Calculated properties

Calculations on the gas-phase dissociation Co(acac)3⁺ → Co(acac)2⁺ + acac (acac: acetylacetonato) with ωB97M-V//ωB97X-D3(BJ) (remark: not checked against measurements) yield a fragmentation energy at 0 K of 2.05 eV. Calculations on the gas-phase dissociation AuMe3(PMe3)⁺ → AuMe3 + PMe3⁺ with ωB97M-V//ωB97X-D3(BJ) (remark: not checked against measurements) yield a fragmentation energy at 0 K of 2.12 eV. With ωB97M-V//ωB97X-D3(BJ), we obtain for the gas-phase dissociation Mo(CO)2(NH3)⁻ → Mo(CO)(NH3)⁻ + CO (remark: not checked against measurements; spin-contaminated) a fragmentation energy at 0 K of 1.69 eV. Calculations on bond cleavage in gaseous As(O)H2⁻ yielding AsH2⁻ and a neutral O atom with ωB97M-V//ωB97X-D3(BJ) (remark: not checked against measurements) yield a fragmentation energy at 0 K of 4.29 eV. With ωB97M-V//ωB97X-D3(BJ), we obtain for the gas-phase dissociation SiOCl⁺ → SiCl + O⁺ (remark: not checked against measurements) a fragmentation energy at 0 K of 10.06 eV. Calculations on the gas-phase dissociation PCl2(NEt2)⁺ → PCl(NEt2) + Cl⁺ with ωB97M-V//ωB97X-D3(BJ) (remark: not checked against measurements; the ion is at best metastable) yield a fragmentation energy at 0 K of 8.12 eV. Calculations on the gas-phase dissociation AlMe(iBu)⁺ → Al(iBu) + CH3⁺ with ωB97M-V//ωB97X-D3(BJ) (remark: not checked against measurements) yield a fragmentation energy at 0 K of 5.96 eV. Calculations on the gas-phase dissociation TiMeF3⁻ → TiMeF2 + F⁻ with ωB97M-V//ωB97X-D3(BJ) (remark: not checked against measurements) yield a fragmentation energy at 0 K of 3.95 eV. Calculations on the gas-phase dissociation LaCp⁻ → La⁻ + Cp with ωB97M-V//ωB97X-D3(BJ) (remark: not checked against measurements; an atom's spin-orbit lowering may be too small) yield a fragmentation energy at 0 K of 4.43 eV. Calculations on the gas-phase dissociation dmamp⁺ (rearranged) → CH2NMe2 + Me2CO⁺ (parent molecule: 1-dimethylamino-2-methyl-2-propoxyl radical) with ωB97M-V//ωB97X-D3(BJ) (remark: not checked against measurements) yield a fragmentation energy at 0 K of 4.60 eV. With ωB97M-V//ωB97X-D3(BJ), we obtain for gas-phase bond cleavage in CdI2⁻ yielding CdI + I⁻ (remark: not checked against measurements) a fragmentation energy at 0 K of 1.56 eV. Calculations on the gas-phase dissociation iPrCp⁺ (rearranged) → C8H10⁺ (SMILES CC(C)C1=CC=C[C]1) (rearranged) + H (parent molecule: isopropylcyclopentadienyl radical) with ωB97M-V//ωB97X-D3(BJ) (remark: not checked against measurements) yield a fragmentation energy at 0 K of 5.01 eV. Calculations on the gas-phase dissociation Me2SO⁺ → CH3S(O)CH2⁺ (rearranged) + H (parent molecule: dimethyl sulfoxide) with ωB97M-V//ωB97X-D3(BJ) (remark: not checked against measurements) yield a fragmentation energy at 0 K of 2.77 eV. Calculations on the gas-phase unimolecular decomposition of the Sn(NH2)3 cation to the Sn(NH2)2 cation and neutral NH2 with ωB97M-V//ωB97X-D3(BJ) (remark: not checked against measurements; a structure keeps a stray imaginary mode) yield a fragmentation energy at 0 K of 3.16 eV. With ωB97M-V//ωB97X-D3(BJ), we obtain for the reaction RhF2Cl⁺(g) → RhFCl(g) + F⁺(g) (remark: not checked against measurements) a fragmentation energy at 0 K of 9.12 eV. Calculations on the gas-phase dissociation MoCp2Cl2⁻ (in loosely held pieces) → MoCp2Cl + Cl⁻ with ωB97M-V//ωB97X-D3(BJ) (remark: not checked against measurements) yield a fragmentation energy at 0 K of 0.97 eV.